Calculated properties

When YBiSe3 (P2_1/m) is calculated with r²SCAN+rVV10 and r²SCAN, the effective mass of the hole polaron is 1.0 m₀.
We ran r²SCAN+rVV10 and r²SCAN on InSiS3 (P-31m) and found that its effective mass of the hole polaron is 2.1 m₀.
When Cu2In2SiS6 (Cc) is calculated with r²SCAN, the effective mass of the hole polaron is 2.0 m₀.
When A-type Dy2O3 is calculated with r²SCAN, the effective mass of the hole polaron is 2.3 m₀.
When Pt4SeS3 (P-4m2) is calculated with r²SCAN, the effective mass of the hole polaron is 0.90 m₀.
When defect chalcopyrite CdIn2Se4 (I-4) is calculated with r²SCAN+rVV10 and r²SCAN, the effective mass of the hole polaron is 0.80 m₀.
We ran r²SCAN on CuInSiS4 (I-4) and found that its effective mass of the hole polaron is 2.1 m₀.
We ran r²SCAN on Zn2Al2S5 (P2_1) and found that its effective mass of the hole polaron is 2.7 m₀.
When Ag2CdGeS4 (Pmn2_1) is calculated with r²SCAN, the effective mass of the hole polaron is 0.94 m₀.
When Al2Te2Se (Imm2) is calculated with r²SCAN+rVV10 and r²SCAN, the effective mass of the hole polaron is 1.3 m₀.
When tetragonal AgGaS2 is calculated with r²SCAN, the effective mass of the hole polaron is 0.96 m₀.
We ran r²SCAN+U on 2H delafossite AgCoO2 and found that its effective mass of the hole polaron is 4.6 m₀.
When Zr3Ni3Sb4 (I-43d) is calculated with r²SCAN, the effective mass of the hole polaron is 1.2 m₀.
We ran r²SCAN+rVV10 and r²SCAN on Cd2Zn2TeSe3 (C2) and found that its effective mass of the hole polaron is 0.51 m₀.
We ran r²SCAN+rVV10 and r²SCAN on CuIn5Se4S4 (P-42m) and found that its effective mass of the hole polaron is 2.6 m₀.
We ran r²SCAN+rVV10 and r²SCAN on Ga4GeSb2Te (I-42m) and found that its effective mass of the hole polaron is 0.26 m₀.
When AgCd2InS4 (I-42m) is calculated with r²SCAN+rVV10 and r²SCAN, the effective mass of the hole polaron is 0.84 m₀.
We ran r²SCAN+rVV10 and r²SCAN on Cd4TeSeS2 (I-42m) and found that its effective mass of the hole polaron is 0.75 m₀.
We ran r²SCAN on layered LiRhO2 and found that its effective mass of the hole polaron is 7.4 m₀.
We ran r²SCAN on BeSnN2 (Pna21) and found that its effective mass of the hole polaron is 1.4 m₀.
We ran r²SCAN+rVV10 and r²SCAN on In3AlAs4 (P-43m) and found that its effective mass of the hole polaron is 0.53 m₀.
We ran r²SCAN on Li2O2 (P-62m) and found that its effective mass of the hole polaron is 9.0 m₀.
When Ag2CdZn3Ga2S8 (P1) is calculated with r²SCAN, the effective mass of the hole polaron is 1.5 m₀.
When Mg2C3 (Pnnm) is calculated with r²SCAN, the effective mass of the hole polaron is 2.2 m₀.
We ran r²SCAN on MgBeSi2As4 (I-4) and found that its effective mass of the hole polaron is 0.54 m₀.
We ran r²SCAN+rVV10 and r²SCAN on BaCa5Te6 (C2/m) and found that its effective mass of the hole polaron is 0.74 m₀.
When CdSnAsP (Cc) is calculated with r²SCAN+rVV10 and r²SCAN, the effective mass of the hole polaron is 0.22 m₀.
We ran r²SCAN+rVV10 and r²SCAN on ZnInGaSe4 (I-4) and found that its effective mass of the hole polaron is 0.71 m₀.
When Ag2Mo2O7 (P-1) is calculated with r²SCAN, the effective mass of the hole polaron is 10 m₀.
We ran r²SCAN+rVV10 and r²SCAN on kesterite Ag2ZnSnTe4 and found that its effective mass of the hole polaron is 0.24 m₀.
When AgMg2InSe4 (I-42m) is calculated with r²SCAN+rVV10 and r²SCAN, the effective mass of the hole polaron is 1.3 m₀.
When SrHBr (P4/nmm) is calculated with r²SCAN, the effective mass of the hole polaron is 2.2 m₀.